First-principles data

r²SCAN+rVV10 run on amorphous SiO2 with 4.1 OH/nm², band of the umbrella of CH3 bonded to Si (2 modes per cell) at the reacting site after the step O-H* + SiMe3(NMe2) → O-SiMe2(NMe2)* + CH4, cell area 1.5 nm² (remark: not checked against measurements; one small patch, and a learned potential made the glass; noisy force constants; the product may have lower forms) finished: IR band intensity per simulation cell (electric field along the surface normal) = 2.2 km/mol
PBEsol run on otherwise H-covered Si(110), band of the rock of SiH3 bonded to Si (2 modes per cell) at the reacting site after the step Si2H6(g) → Si2H5* + H* (at two bonded surface atoms (bare Si and bare Si)), 1.3 nm² cell (remark: not checked against measurements; the product may have lower forms) finished: IR band intensity per simulation cell (electric field along the surface normal) = 9.6 km/mol
PBEsol run on β-Si3N4(0001) surface terminated with 6.0 NH2 and 6.0 NH per nm², band of the antisymmetric N-H stretch of NH2 bonded to Si (one mode per cell) at the reacting site before the step N-MoF5* + N2H4 → N-MoF4(NHNH2)* + HF (earlier: MoF6 binds at N-H and loses F as HF; one surface proton had also moved), cell area 1.5 nm² (remark: not checked against measurements) finished: IR band intensity per simulation cell (electric field along the surface normal) = 3.4 km/mol